DFT results

Calculations on Nb2WRuO8 (Cmmm) with GGA-PBEsol yield an incompressibility of 263 GPa.
Calculations on the (100) surface of YCoSb2 (P4/nmm) (8.5 Å film) with r²SCAN yield a surface energy per unit area of 0.99 J m⁻².
With HSE, we obtain for substitutional Ag on the Zn site (AgZn) in hexagonal zinc metatitanate (sublattice concentration 1/8) (remark: doubtful: it includes the strain energy of another functional's geometry) a substitution energy of 4.17 eV.
With r²SCAN, we obtain for a neutral O vacancy (site 2 of 4) in Mn2CuAs2O8 (P-1) (26-atom cell) (remark: doubtful: the moment doesn't fit the electron count, so bands are partly filled on this k-mesh) a calculated widest DOS gap near the Fermi level E_F of 1.619 eV and a calculated ε(lowest unoccupied) − ε(highest occupied) of 0.000 eV.
Calculations on a neutral vacancy on the Te sublattice (VTe) (site 3 of 4) in ordered Hg0.25Zn0.75Te (Pm) (pure-element reservoirs, 32-atom supercell) with r²SCAN yield an E_f of 1.99 eV.
Calculations on At4 Mg1 Sn1 (C2/m) with HSE06+D3 yield a unit-cell parameter a of 16.38 Å, a lattice parameter b of 4.402 Å, a unit-cell edge length c of 7.796 Å, a theoretical density of 6.548 g/cm³, an average nearest-neighbor distance of 3.071 Å and a lattice parameter β (conventional cell) of 117.5 degrees.
With DFT-LDA, we obtain for Hf substituting for Fe in L12 Ni3Fe (Pm-3m) (1 in 8) (remark: doubtful: it includes the strain energy of another functional's geometry) a substitution energy of -1.37 eV.
With GGA-PBEsol, we obtain for Co2 Cu1 Sn4 (R-3m) a D(E) averaged from about 0.2 eV below to about 0.2 eV above E_F of 0.542 states/eV per atom.